When a surface Hf atom (bonded to 6 O; 0.8 Å below the adsorbate-free surface's top heavy atom) beside intact adsorbed SiMe2(NMe2)2 on bare monoclinic HfO2(001) (coverage 0.95 per nm²) is calculated with PBEsol ΔSCF on r²SCAN+rVV10 geometries (remark: its lab check passed, but had no case like this; the surface is metastable, as it has a lower form; a bond of the surface opens; less sure for a transition metal in a compound), the core-level Hf 4f7/2 binding-energy shift (relative to the substrate's own line) is -0.27 eV. When NiCp adsorbed on Si-terminated NiSi2(111) precovered with 15.6 Si per nm² (periodic surface cell of 1.15 square nanometres) is calculated with optB88-vdW//rev-vdW-DF2 (remark: the same calculation in rev-vdW-DF2 missed its lab check on clean surfaces), the formation energy (against Ni(s), CH4(g) and H2(g)) is 5.06 eV and the change in adsorption energy from the clean surface (positive if weaker) is 0.43 eV. We ran r²SCAN+rVV10 on a surface Si atom (bonded to 3 O, and to F of the adsorbate; 0.8 Å below the adsorbate-free surface's top heavy atom) beside adsorbed atomic F on silanol-terminated SiO2 (α-cristobalite, (101) face) with 4.9 single ≡Si–OH sites per nm² (areal coverage of 0.61 per square nanometer) (remark: at best metastable, as a reacted form is lower; a bond of the surface opens) and found that its shortest bond length Si-O is 1.60 Å, its longest bond length Si-O is 1.64 Å and its bond length Si-F (to the adsorbate) is 1.58 Å. We ran ωB97M-V//r²SCAN+rVV10 on Ta(NtBu)(NEt2)3 adsorbed on Si(100)-(2×1), with one F on each dimer atom (coverage 0.42 per nm², reacted: TaC16H39N4F (with F from the surface, on Si)) (remark: not checked against measurements; other products may be lower) and found that its reactive adsorption energy from the gas (negative if exothermic) is -1.67 eV. We ran r2SCAN on the N_O–V_O complex in cuprite Cu2O (charge 0, Cs but nearly C2v symmetry, local vibrational mode: the highest of 3) (remark: its lab check passed, but had no case like this; a nearby empty level may soften the modes too much) and found that its harmonic wavenumber is 712 cm-1 and its harmonic wavenumber (¹⁵N in place of ¹⁴N at the defect's N) is 693 cm-1. When the gas-phase dissociative electron attachment e⁻ + FeCpMe(CO)2 → FeCp(CO)2 + CH3⁻ is calculated with PBE0-D3(BJ)//ωB97X-D3(BJ) (remark: not checked against measurements), the thermochemical threshold energy at 0 K is 1.76 eV. We ran LAK on r²SCAN geometries on an O atom (bonded to 4 In; 3.32 Å from the defect) at interstitial H (charge +1; as a hydroxyl; nearest metals Zn at 2.5 Å, In at 2.6 Å, In at 2.7 Å, In at 2.9 Å and In at 3.1 Å) in a-InZnO (In:Zn = 5:1) (remark: such values missed their lab check; a learned potential made the glass) and found that its quadrupole coupling C_Q of ¹⁷O is -1.90 MHz. We ran r²SCAN on r²SCAN+rVV10 geometries on the reaction Si-H + H2S → Si-SH + H2 of one molecule with one Si-H bond in a-SiC:H with 42 at.% H (modeled as Si40C44H60) (at one 1.5 Å Si–H bond selected for a low transition-state energy, attacked Si coordinated by 1 H and 3 C, leaving H by 1 Si) (remark: not checked against measurements; the glass is a bond-switching model) and found that its energy of the molecule beside the bond before it reacts (relative to the free gas and the empty glass) is 0.30 eV. When α-Ga2O3 (R-3c) with Ce on 3.12% of the Ga sites (1.3×10²¹ cm⁻³) (periodic array of neutral dopants, at the undoped r2SCAN lattice, no spin-orbit coupling) is calculated with TASK on r²SCAN geometries (remark: not checked against measurements; dopant states pin the Fermi level, so the carrier count is an estimate), the share of the conduction band edge on Ce is 1.1 % and the spin splitting of the conduction band edge (minority minus majority) is 0.009 eV. We ran binary-encounter-Bethe (BEB) theory on G0W0 levels//ωB97X-D3(BJ) on gaseous SiF2Cl2 (name: dichlorodifluorosilane) (remark: not checked against measurements) and found that its total electron-impact ionization cross section at 15 eV is 0.542 Å², its total electron-impact ionization cross section at 20 eV is 2.56 Å², its total electron-impact ionization cross section at 30 eV is 6.05 Å², its total electron-impact ionization cross section at 50 eV is 9.33 Å², its total electron-impact ionization cross section at 70 eV is 10.3 Å² and its total electron-impact ionization cross section at 100 eV is 10.4 Å². We ran ωB97M-V/C-PCM//B3LYP-D4 on the aqueous oxidation of the Ge-Ge bond of GeH(OH)2-GeH3 (a cluster model of germanium) by ClO⁻ (3 further explicit waters, etchant at 1 mol/L, multistep oxidation) (remark: this method missed its lab check; no saddle was found, so a constrained structure stands in for it; in ωB97M-V/SMD it lies below a neighboring minimum, so is no barrier from that side) and found that its Gibbs energy of the first transition state relative to the separated reactants (Ge-O forms, 25 °C) is 26.9 kJ/mol. We ran LDA on a parallel bilayer of CdCl2 on ZrSe2 sliding from AbC AbC to AbC BcA stacking (sites lettered from the bottom, anions in capitals, strained to a common lattice) (remark: not checked against measurements) and found that its lattice constant is 3.722 Å, its change in the electrostatic potential step (vacuum above minus below) is -65.6 mV, its switchable 2D polarization (half the magnitude of the change in the vertical dipole per area) is 0.291 pC/m, its sliding barrier (out of AbC AbC stacking) is 20.33 meV per unit cell, its sliding barrier per area (out of AbC AbC stacking) is 1.694 meV/Å² and its sliding barrier (out of AbC BcA stacking) is 5.81 meV per unit cell. When the SiCl3CH3 adsorbate on a Si/Ti-terminated (131) slab of C54-type TiSi2 (bulk axes a < b < c) is calculated with optB88-vdW//rev-vdW-DF2 (remark: the same calculation in rev-vdW-DF2 missed its lab check), the adsorption energy (negative if bound) is -1.04 eV and the formation energy (against CH4(g), SiH4(g), HCl(g) and H2(g)) is -3.50 eV. We ran r²SCAN+rVV10 on the etch step *RhF3 + *F → RhF4(g) (the Rh is an adatom, and takes F from the terrace) on Rh(111) with a terrace F coverage of 1.0 nm⁻² (in-plane supercell area: 0.99 nm2) (remark: not checked against measurements; a higher saddle may lie on the way; r2SCAN+rVV10's magnetism here may be an artefact; the open-shell product is less sure) and found that its overall barrier (largest rise from any state to a later one, desorption included) is 4.30 eV. We ran HSE06 on r²SCAN geometries on a Ga atom (bonded to 5 O; 2.57 Å from the defect) at an O vacancy (charge +2; the missing O was bonded to 2 In and 2 Ga; nearest metals Ga at 2.4 Å, In at 2.5 Å, Ga at 2.6 Å, In at 2.9 Å and In at 3.6 Å) in amorphous In-Ga-Zn oxide (In:Ga:Zn = 2:3:1) (remark: such values missed their lab check; a learned potential made the glass) and found that its quadrupole coupling C_Q of ⁷¹Ga is 24.1 MHz. When the Fe_Ga–V_N complex in wurtzite GaN (μ_tot(q = +1) = 5 μB, μ_tot(q = 0) = 4 μB) is calculated with DD-r²SCAN, the transition level above valence band (+1/0) is 1.86 eV and the transition level below conduction band (+1/0) is 1.83 eV.